Calculated properties

At the rVV10 level, the (010) surface of Cs2BaCd2O4 [C2/m] (4.0 Å film) shows an electron affinity of 1.76 eV.
At the DFT (PBEsol) level, Zr2FePtSbAs [Cc] shows a calculated bandgap of 1.11 eV.